Simulation summary

## CsAg2Br3 (Cmcm)
HSE06 results
calculated least direct gap: 3.31 eV
calculated band gap with spin-orbit coupling: 3.24 eV